First-principles data

| Formula | Symmetry | Case | Theory | Remark | Spectral width of the emission at T = 0 K (h⁺ capture, initial q = -2) [eV] |
|---|---|---|---|---|---|
| monoclinic HfO₂ | P2₁/c, No. 14 | defect pair of indium substituting for hafnium and a hydrogen interstitial defect, total magnetic moment 1 μB for q = -1 and 0 μB for q = -2, metastable configuration at q = -2 | hybrid DFT (HSE06) | one charge is never the lowest (negative U); a lower electronic state was found; the pair isn't bound at some charges; one charge would lose its carrier to a band; the host also self-traps holes; such values missed their lab check | 0.48 |